DFT results

Bi2ErO4Cl in P4/mmm, no. 123 by r2SCAN with spin–orbit coupling → thermoelectric power of the undoped crystal at 900 K with density-of-states scattering -968 uV/K
InScS2 in R-3m, no. 166 by r2SCAN with spin–orbit coupling (remark: The undoped crystal's own electrons and holes change the coefficient by 10 μV/K or more up to 10¹⁸ per cm³ at 600 K and up to 10¹⁹ at 900 K, and the second set's often at heavier doping and lower temperature too. Those values hang on the gap, and on giving electrons and holes the same relaxation time. r2SCAN usually makes a gap too narrow. HSE06 gives these bands a gap of 0.82 eV) → thermoelectric power of the undoped crystal at 300 K with density-of-states scattering 986 uV/K, thermoelectric power of the undoped crystal at 600 K with density-of-states scattering 519 uV/K, thermoelectric power of the undoped crystal at 900 K with density-of-states scattering 360 uV/K
Ba3SrBi2O9 in P-3m1 by r2SCAN with spin–orbit coupling (remark: The undoped crystal's own electrons and holes change the coefficient by 10 μV/K or more up to 10¹⁸ per cm³ at 600 K and up to 10²⁰ at 900 K, and the second set's often at heavier doping and lower temperature too. Those values, of which some even have their sign reversed, hang on the gap, and on giving electrons and holes the same relaxation time. r2SCAN usually makes a gap too narrow) → thermoelectric power of the undoped crystal at 600 K with density-of-states scattering -500 uV/K, thermoelectric power of the undoped crystal at 900 K with density-of-states scattering -316 uV/K
Hf2TeS6 in C2/m, no. 12 by HSE06 with spin–orbit coupling → thermoelectric power of the undoped crystal at 900 K with density-of-states scattering -749 uV/K
CrLa6O12 in R-3, no. 148 by r2SCAN with spin–orbit coupling (remark: The undoped crystal's own electrons and holes change the coefficient by 10 μV/K or more up to 10¹⁹ per cm³ at 900 K, and the second set's often at heavier doping and lower temperature too. Those values hang on the gap, and on giving electrons and holes the same relaxation time. r2SCAN usually makes a gap too narrow. HSE06 gives these bands a gap of 2.03 eV; The holes are so heavy that they may hop rather than move in bands, which the calculation assumes) → thermoelectric power of the undoped crystal at 600 K with density-of-states scattering 757 uV/K, thermoelectric power of the undoped crystal at 900 K with density-of-states scattering 548 uV/K
SrCaMgAs2 in Cmc21 by r2SCAN with spin–orbit coupling → thermoelectric power of the undoped crystal at 600 K with density-of-states scattering -393 uV/K, thermoelectric power of the undoped crystal at 900 K with density-of-states scattering -362 uV/K
PdZnBi2O6 in R3, no. 146 by r2SCAN with spin–orbit coupling (remark: The undoped crystal's own electrons and holes change the coefficient by 10 μV/K or more up to 10¹⁸ per cm³ at 600 K and up to 10¹⁹ at 900 K, and the second set's often at heavier doping and lower temperature too. Those values, of which some even have their sign reversed, hang on the gap, and on giving electrons and holes the same relaxation time. r2SCAN usually makes a gap too narrow. HSE06 gives these bands a gap of 1.74 eV) → thermoelectric power of the undoped crystal at 600 K with density-of-states scattering -770 uV/K, thermoelectric power of the undoped crystal at 900 K with density-of-states scattering -526 uV/K
Bi2S3 in R-3c by HSE06 with spin–orbit coupling → thermoelectric power of the undoped crystal at 600 K with density-of-states scattering 714 uV/K, thermoelectric power of the undoped crystal at 900 K with density-of-states scattering 485 uV/K